Simulation summary

| Compound | Symmetry | Method | Result |
|---|---|---|---|
| rhombohedral Zr2AlC | R-3m | r2SCAN | resistivity at 300 K (a) 18 μΩ cm; resistivity at 300 K (c) 80 μΩ cm |
| orthorhombic Sc4AsP3 | Cmmm | r2SCAN | resistivity at 300 K (a) 19 μΩ cm; resistivity at 300 K (b) 17 μΩ cm; resistivity at 300 K (c) 19 μΩ cm |
| tetragonal LaZnAl2Si | I4mm | r2SCAN | resistivity at 300 K (a) 28 μΩ cm; resistivity at 300 K (c) 20 μΩ cm |
| rhombohedral LaNi2Si | R-3m | r2SCAN | resistivity at 300 K (a) 12 μΩ cm; resistivity at 300 K (c) 48 μΩ cm |